Calculated properties

[RPBE] O segregated at the Σ3 (112)[1-10] symmetric tilt grain boundary in fcc Cu, one solute atom per 0.63 nm² (remark: only its sign in r2SCAN was checked against measurements): change in Griffith work of interfacial separation per solute atom (Rice-Wang, negative if embrittling), solute at the energetically preferred site on either fracture surface = -1.31 eV
[DFT-PBEsol] oxygen at the Σ5 (001) twist grain boundary in body-centered cubic molybdenum, one solute atom per 0.99 nm² (remark: only its sign in r2SCAN was checked against measurements): solute-induced change in the work of separation per solute atom in the Rice-Wang model, solute staying where cleavage leaves it (negative = embrittling) = -1.03 eV